Calculated properties

Calculations on Al6 Ca3 Pd5 (#59) with DFT-r2SCAN yield an average Ca Bader charge of 1.37 e, an average Pd Bader charge of -2.34 e and an average Al Bader charge of 1.26 e. Calculations on Ba1 Ir1 Sn1 (#14) with DFT-r2SCAN yield a reflectivity at 450 nm of 41 %, a reflectivity at 550 nm of 40 %, a reflectivity at 633 nm of 45 % and a reflectivity at 650 nm of 46 %. With DFT-r2SCAN, we obtain for Au1 Co1 Ta2 (#99) an average Ta Bader charge of 0.78 e, an average Co Bader charge of -0.47 e and an average Au Bader charge of -1.09 e. With DFT-HSE06, we obtain for O5 S1 Sn2 (#114) a theoretical VBM–CBM gap of 4.59 eV. With DFT-r2SCAN, we obtain for Hf6MoPt (I4/mmm) a nearest-neighbour bond length d(Hf–Mo) of 2.85 Å, a nearest-neighbour bond length d(Hf–Pt) of 2.85 Å and a Hf–Hf nearest-neighbor distance of 3.06 Å. Calculations on Mg2NiSn2 (C2/m) with DFT-r2SCAN yield an unscreened Drude ħω_p of 4.79 eV, a smallest eigenvalue of the unscreened plasma frequency tensor of 3.58 eV, an energy of the lowest plasmon mode of 13.69 eV, an opaque-surface solar absorptance α_sol of 41 %, a visible light transmission (VLT) through a 10 nm film of 20 % and a bandwidth of hyperbolic dispersion of 0.00 eV. With DFT-r2SCAN, we obtain for Au1 Cu2 In1 S4 (#121) an average Cu Bader charge of 0.63 e, an average Au Bader charge of 0.25 e, an average In Bader charge of 1.30 e and an average S Bader charge of -0.70 e. With DFT-r2SCAN, we obtain for Ce1 F2 La1 Se2 (#99) an in-plane electron effective mass m*ab of 0.46 m0 and an electron effective mass along [001] of 1.4 m0. Calculations on Ba2VO(PO4)2 (C2/c) with r²SCAN+U shifted to the HSE06 gap yield a static index of refraction (electronic only) of 1.69, an electronic contribution to the dielectric constant of 2.86, a refractive index at 589 nm of 1.71, a long-wavelength Δn of 0.062, an optical birefringence at 589 nm of 0.065 and an Abbe no. of 52. With DFT-r2SCAN, we obtain for Ac3 Bi1 K4 O8 (#166) an electric field gradient (EFG) Vzz at bismuth nuclei of 0.52 ×10²¹ V/m², a (Vxx − Vyy)/Vzz at the Bi site of 0.00, a size of the Bi NMR quadrupolar coupling CQ of 5.35 MHz, a highest NQR transition frequency for Bi of 0.891 MHz, an electric field gradient (EFG) Vzz at actinium nuclei of 44.5 ×10²¹ V/m² and a (Vxx − Vyy)/Vzz at the Ac site of 0.25. With DFT-r2SCAN, we obtain for Cu3 O4 Sn1 (#8) a total magnetic moment per atom of 0.13 Bohr magnetons per atom. Calculations on Ni2 Se4 V1 (#111) with r²SCAN+rVV10 yield a Fermi-level density of states of 0.12 per eV per atom. Calculations on ordered LaIn0.75Ga0.25 (#123) with DFT-r2SCAN yield a real permittivity ε′ at 633 nm of -2.6 and an ε″(633 nm) of 22. Calculations on PaVCo2H6 (R-3m) with DFT-r2SCAN yield an avg. Bader vol. (Pa) of 18.0 Å^3, an avg. Bader vol. (V) of 9.2 Å^3, an avg. Bader vol. (Co) of 12.1 Å^3 and an avg. Bader vol. (H) of 4.5 Å^3. With DFT-r2SCAN, we obtain for ZrAu5 (C2/m) a reflectivity at 450 nm of 47 %, a reflectivity at 550 nm of 44 %, a reflectivity at 633 nm of 47 % and a reflectivity at 650 nm of 48 %. With DFT-r2SCAN, we obtain for TaRhGa (P-6m2) a Fermi-level density of states of 0.39 per eV per atom. Calculations on Cl6 Co1 Cs1 Ni1 (#149) with DFT-HSE06 yield a theoretical smallest direct band-gap energy Eg,dir of 3.28 eV. With DFT-r2SCAN, we obtain for Ir1 Mg2 P2 Ru1 (#72) a nearest-neighbour bond length d(Ru–P) of 2.37 Å, a nearest-neighbour bond length d(Ir–P) of 2.45 Å and a nearest-neighbour bond length d(Mg–P) of 2.60 Å. Calculations on Ca1 O3 Pd1 Sr1 (#44) with DFT-r2SCAN yield a size of the Ca NMR quadrupolar coupling CQ of 1.72 MHz and a highest NQR transition frequency for Ca of 0.343 MHz. With r²SCAN+U, we obtain for Cl2 F1 Mn1 Rb1 (#123) an electron band mass of 0.44 m0. With r²SCAN+rVV10, we obtain for Ba1 Ga1 Sb1 (#156) an electron band mass of 0.26 m0. With DFT-r2SCAN, we obtain for CaZr4O9 (C2/m) an elastic stiffness constant C11 of 192 GPa, an elastic stiffness constant C12 of 109 GPa, an elastic stiffness constant C13 of 149 GPa, an elastic stiffness constant C22 of 268 GPa, an elastic stiffness constant C23 of 110 GPa and an elastic stiffness constant C33 of 225 GPa. With DFT-r2SCAN, we obtain for Ba2 Ir3 Pt1 Sb4 (#115) a nearest-neighbour bond length d(Ir–Sb) of 2.67 Å, a nearest-neighbour bond length d(Pt–Sb) of 2.71 Å and a nearest-neighbour bond length d(Ba–Sb) of 3.52 Å. Calculations on Ga1 La2 Pt6 (#12) with DFT-r2SCAN yield an elastic stiffness constant C44 of 30.8 GPa, an elastic stiffness constant C55 of 40.8 GPa, an elastic stiffness constant C66 of 64.5 GPa, an elastic stiffness constant C15 of 5.9 GPa, an elastic stiffness constant C25 of -7.0 GPa and an elastic stiffness constant C35 of 9.4 GPa.